DFT results

At the r2SCAN+rVV10 level, tricarbonyl(trimethylenemethane)ruthenium adsorbed on a full inhibitor layer of butanethiol (bound by BuSH + NH2* → C4H9S* + NH3; 3.4 per nm²), less one molecule per cell, on Si(100)-(2×1) surface with one NH2 and one H per dimer and all NH2 groups aligned on one side of the row (1.18 nm² cell) shows a shortest distance from the molecule's H to an inhibitor's S of 2.74 Å and a height of the precursor's Ru above the undisturbed layer's top heavy atom of 0.7 Å.